gaseous MgH(NEt2) (name: (diethylamido)hydridomagnesium) was studied in binary-encounter-Bethe (BEB) theory on G0W0 levels//ωB97X-D3(BJ) (remark: not checked against measurements), where its total electron-impact ionization cross section at 50 eV equals 17.4 Å², its total electron-impact ionization cross section at 70 eV equals 18.0 Å², its total electron-impact ionization cross section at 100 eV equals 17.2 Å², its total electron-impact ionization cross section at 200 eV equals 13.3 Å², its total electron-impact ionization cross section at 500 eV equals 7.63 Å² and its total electron-impact ionization cross section at 1000 eV equals 4.59 Å².
gaseous Ga(NMe2)3 (name: tris(dimethylamido)gallium) was studied in binary-encounter-Bethe (BEB) theory on G0W0 levels//ωB97X-D3(BJ) (remark: not checked against measurements), where its total electron-impact ionization cross section at 50 eV equals 27.6 Å², its total electron-impact ionization cross section at 70 eV equals 29.3 Å², its total electron-impact ionization cross section at 100 eV equals 28.6 Å², its total electron-impact ionization cross section at 200 eV equals 22.9 Å², its total electron-impact ionization cross section at 500 eV equals 13.7 Å² and its total electron-impact ionization cross section at 1000 eV equals 8.39 Å².